When intermetallic LaHfBi₃ (Pbcm) is calculated with r²SCAN+rVV10, the mean atomic volume is 30 Å³/atom.

When CuGe₂Se₄ (P-42m) is calculated with r²SCAN+rVV10, the minimum Cu–Se interatomic distance is 2.39 Å and the minimum Ge–Se interatomic distance is 2.46 Å.

We ran r²SCAN+U+rVV10 on Sn2MoF8 (P-1) and found that its Pugh ratio (K/G) is 1.66, its longitudinal sound velocity is 2.93 km s⁻¹, its sound velocity vT (shear mode) is 1.70 km s⁻¹, its mean acoustic wave velocity is 1.88 km s⁻¹, its θ_Debye is 226 K and its minimum lattice contribution to the thermal conductivity is 0.57 W m⁻¹ K⁻¹.

When Sr₂ZnAs₂ (strontium zinc arsenide) (P-6m2) is calculated with r²SCAN+rVV10, the volume-normalized absorption cross section of a small nanosphere in water (400–700 nm) is 10 μm²/μm³ and the volume-normalized absorption cross section of a small nanosphere in water (700–1350 nm) is 3.2 μm²/μm³.